{"formula": "bixbyite In₂O₃", "case": "vacancy–Mg defect pair (V(In)–Mg(In)), charge 0, spin 1, on the In site with 6 O at a mean 2.18 Å and the In site with 6 O at a mean 2.19 Å, about C1 symmetry, nucleus: Mg with 5 O at 2.00 to 2.16 Å, part of the defect, 2.84 Å from the atom with the most spin", "xc": "DD-PBE0 on HSE06 geometries", "remark": "the isotropic part lacks core polarization", "isotropic ²⁵Mg hyperfine coupling a [MHz]": 0.16, "axial ²⁵Mg hyperfine coupling b (A∥ = a + 2b) [MHz]": -0.15}
{"formula": "wurtzite GaN", "sg": "P6₃mc, no. 186", "case": "substitutional Mg impurity at the Ga site (Mg(Ga)), charge 0, spin 1/2, about C1 symmetry, nucleus: Mg with 4 N at 2.03 to 2.05 Å, part of the defect, 2.05 Å from the atom with the most spin", "xc": "HSE06", "remark": "may not be the lowest state of this charge; the cell is far too small for this state; the isotropic part lacks core polarization", "isotropic ²⁵Mg hyperfine coupling a [MHz]": 2.27, "axial ²⁵Mg hyperfine coupling b (A∥ = a + 2b) [MHz]": -0.18}
{"formula": "α-quartz SiO2", "sg": "P3221", "case": "Mg on Si's site next to P on Si's site, charge 0, spin 1/2, about C1 symmetry, nucleus: Mg with 4 O at 1.83 to 1.99 Å, part of the defect, 1.99 Å from the atom with the most spin", "xc": "DD-PBE0 on HSE06 geometries", "remark": "HSE06, which gave the structure, may spread the hole too far; the isotropic part lacks core polarization", "isotropic ²⁵Mg hyperfine coupling a [MHz]": 2.89, "axial ²⁵Mg hyperfine coupling b (A∥ = a + 2b) [MHz]": -0.29}
{"formula": "rock-salt MgO", "case": "native O interstitial (Oᵢ), charge +1, spin 1/2, about C2h symmetry, nucleus: Mg with 6 O at 1.97 to 2.12 Å, 2.12 Å from the atom with the most spin, mean of 2 alike", "xc": "PBEsol on HSE06 geometries", "remark": "the isotropic part lacks core polarization", "isotropic ²⁵Mg hyperfine coupling a [MHz]": 0.15, "axial ²⁵Mg hyperfine coupling b (A∥ = a + 2b) [MHz]": -0.41}
{"formula": "rutile SnO₂", "case": "substitutional Mg impurity at the Sn site (Mg(Sn)), charge 0, spin 1, about C2v symmetry, nucleus: Mg with 6 O at 2.01 to 2.22 Å, part of the defect, 2.22 Å from the atom with the most spin", "xc": "r2SCAN on HSE06 geometries", "remark": "the isotropic part lacks core polarization", "isotropic ²⁵Mg hyperfine coupling a [MHz]": 1.45, "axial ²⁵Mg hyperfine coupling b (A∥ = a + 2b) [MHz]": 0.08}
{"formula": "α-Al2O3", "sg": "R-3c", "case": "Mg on Al's site next to interstitial H, charge -1, spin 1/2, about C3 symmetry, nucleus: Mg with 1 H at 1.90 Å and 6 O at 1.99 to 2.07 Å, part of the defect, 1.9 Å from the atom with the most spin", "xc": "HSE06", "remark": "this charge is never the stable one; the isotropic part lacks core polarization", "isotropic ²⁵Mg hyperfine coupling a [MHz]": 1.96, "axial ²⁵Mg hyperfine coupling b (A∥ = a + 2b) [MHz]": -1.02}
{"formula": "4H-SiC", "sg": "P63mc", "case": "Mg on Si's site next to a vacancy of C, 4H polytype, charge -1, spin 1/2, on the hexagonal site of C and the quasi-cubic site of Si, about Cs symmetry, nucleus: Mg with 3 C at 2.09 to 2.12 Å, part of the defect, 3.0 Å from the atom with the most spin", "xc": "DD-PBE0 on HSE06 geometries", "remark": "the isotropic part lacks core polarization", "isotropic ²⁵Mg hyperfine coupling a [MHz]": 1.31, "axial ²⁵Mg hyperfine coupling b (A∥ = a + 2b) [MHz]": -0.27}